{"formula": "GeBi2Te4/HfS2 van der Waals heterostructure", "xc": "r²SCAN+rVV10 with HSE06 band edges", "remark": "this method failed a lab check: barrier for holes", "hole barrier from the lower sheet into the upper [eV]": -1.41}